DFT results

With HISS + one-dimensional multiphonon theory with HSE06 coupling, we obtain for Y on Zr's site in HfZrO4 (space group Pc) (net spin 1 μB at charge 0 and 0 μB at charge -1) (remark: the same atoms are lower as another defect; the carrier changes its orbital on the way; the host also self-traps holes; from an extrapolated curve; near or past the s-wave limit, so it only shows fast capture; such values missed their lab check badly, and real capture can be far faster) a direct multiphonon capture cross-section at 300 K (hole capture at charge -1) of 3.3e-13 cm².
With r2SCAN + one-dimensional multiphonon theory with HSE06 coupling, we obtain for Hg on Al's site in α-Al2O3 (space group R-3c) (net spin 2 μB at charge +1 and 1 μB at charge 0) (remark: the carrier changes its orbital on the way; from an extrapolated curve; such values missed their lab check badly, and real capture can be far faster) a direct multiphonon capture cross-section at 300 K (hole capture at charge 0) of 2.2e-16 cm².
Calculations on vanadium (V, which isn't a vacancy) on Ga's site in beta-Ga2O3 (space group C2/m) (on the Ga site with 6 O neighbours at a mean 2.00 Å, net spin 1 μB at charge +1 and 2 μB at charge 0) with r2SCAN + one-dimensional multiphonon theory with HSE06 coupling (remark: the host also self-traps holes; other routes probably dominate; such values missed their lab check badly, and real capture can be far faster) yield a direct multiphonon capture cross-section at 300 K (hole capture at charge 0) of 5.5e-21 cm².
Calculations on a Tc substitutional on Al in w-AlN (net magnetization 0 μB (q = 0), 1 μB (q = -1), metastable geometry for q = -1) with DD-r2SCAN + one-dimensional multiphonon theory with HSE06 coupling (remark: a lower electronic state was found; from an extrapolated curve; such values missed their lab check badly, and real capture can be far faster) yield a direct multiphonon capture cross-section at 300 K (electron capture at charge 0) of 9.3e-20 cm².